{"compound": "polar orthorhombic (Pca21) Hf0.5Zr0.5O2 with Er on 6.25% of the cation sites and compensating vacancies on 1.56% of the O sites", "system": "(001) film at 0% biaxial strain, one quasi-random Hf15Zr15Er2O63 cell", "method": "r2SCAN+rVV10", "average Bader charge per Er atom [e]": 2.20, "average Bader charge per Hf atom [e]": 2.73, "average Bader charge per Zr atom [e]": 2.69, "average Bader charge per O atom [e]": -1.36}